Calculated properties

HSE06 hybrid DFT predicts that the (100) facet of CaCoPdGe2 (I-4m2) (8.1 Å thick film) (remark: doubtful) has a work function Φ of 3.96 eV.

HSE06 hybrid DFT gives a (11-20) thin film of SrAu2Ga2Sn (roughly 9 Å in thickness, outermost Au sites occupied by Cu) a work function Φ of 3.70 eV.

BEEF-vdW gives a (110) thin film of MgPdAuZn (roughly 13 Å in thickness, outermost Au sites occupied by Pt) a work function Φ of 4.45 eV.

DFT (PBEsol) predicts that a (010) thin film of Ba3Cu2O5 (about 8 Å thick, orientation given in the ordered crystal's axes, with calcium in place of the outermost barium) (remark: doubtful) has a work function Φ of 3.39 eV.

vdW-DF-cx predicts that the (010) facet of Bi3SbTe2 (C2/c) (13.9 Å thick film) has a work function Φ of 3.76 eV.

r2SCAN meta-GGA predicts that a (110) thin film of TaCuZn2 (roughly 8 Å in thickness, outermost Cu sites occupied by Co) has a work function Φ of 4.27 eV.

HSEsol gives a (001) thin film of PtCu4 (roughly 7 Å in thickness, outermost Cu sites occupied by Ag) a work function Φ of 4.77 eV.

BEEF-vdW gives the (001) facet of Ti2Sn (I4/mmm) (9.0 Å thick film) a work function Φ of 3.64 eV.

DFT-LDA gives the (110) surface of Rh4CoNi5 (C2/m) (10.5 Å film) a work function Φ of 4.88 eV.

DFT (PBEsol) gives the (10-10) surface of kotulskite (PdTe) (P63/mmc) (14.4 Å film) a work function Φ of 4.81 eV.

HSE06 hybrid DFT gives the (10-10) surface of Mn2Ge (P63/mmc) (7.1 Å film) (remark: doubtful) a work function Φ of 3.91 eV.

MS1 predicts that the (11-20) facet of HfNi2As2 (P-3m1) (7.9 Å thick film) has a work function Φ of 4.53 eV.

r2SCAN meta-GGA predicts that the (10-11) facet of Ir3Cu2 (R-3m) (9.2 Å thick film) has a work function Φ of 5.09 eV.

BLYP predicts that the (100) facet of TiIr2Ga (I4/mmm) (4.1 Å thick film) has a work function Φ of 3.87 eV.

r2SCAN meta-GGA predicts that a (110) film of MgYAuAg (about 7 Å thick, with In for the outermost Ag) has a work function Φ of 3.85 eV.

optPBE-vdW gives the (001) surface of NiNbO4 (C2/m) (12.2 Å film) (remark: doubtful) a work function Φ of 6.38 eV.